Calculated properties

According to r²SCAN, antipolar orthorhombic (Pbca) Hf0.5Zr0.5O2 with Ti on 6.25% of the cation sites (stress-free, one quasi-random Hf15Zr15Ti2O64 cell) (remark: not checked against measurements) has a pseudocubic short-axis length of 5.006 Å, a length of the middle pseudocubic axis of 5.065 Å and a longest pseudocubic lattice parameter of 5.232 Å.
According to r2SCAN+rVV10, Sb-doped monoclinic Hf0.5Zr0.5O2 (P21/c) with Sb on 6.25% of cation sites and charge-compensating vacancies on 1.56% of O sites (stress-free, one quasi-random Hf15Zr15Sb2O63 cell) (remark: not checked against measurements) has a pseudocubic short-axis length of 5.118 Å, a length of the middle pseudocubic axis of 5.232 Å and a longest pseudocubic lattice parameter of 5.284 Å.
At the r²SCAN level, Ba-doped monoclinic ZrO2 (P21/c) with Ba on 3.12% of cation sites and charge-compensating vacancies on 1.56% of O sites (clamped to the polar phase's (001) plane at -1% biaxial strain, in its own lowest orientation, one quasi-random Zr31BaO63 cell) (remark: not checked against measurements) shows a pseudocubic short-axis length of 5.024 Å, a length of the middle pseudocubic axis of 5.255 Å and a longest pseudocubic lattice parameter of 5.358 Å.
According to r²SCAN, tetragonal (P42/nmc) HfO2:Sr with Sr at a cation-site fraction of 3.12% and compensating V_O at an O-site fraction of 1.56% (clamped to the polar phase's (111) plane at +1% biaxial strain, in its own lowest orientation, one quasi-random Hf31SrO63 cell) (remark: not checked against measurements; the tetragonal cell is distorted, and is tetragonal only on average) has a pseudocubic short-axis length of 5.104 Å, a length of the middle pseudocubic axis of 5.116 Å and a longest pseudocubic lattice parameter of 5.184 Å.